Calculated properties

## cubic Cu in No. 225, random distribution of Ge on the Cu sublattice, N_defects/N_sites = 12.0/100
PBEsol results
shortest Ge–Ge distance: 2.65 Å
minimum interatomic distance r_min for Ge-Cu pairs: 2.42 Å
shortest Cu–Cu distance: 2.46 Å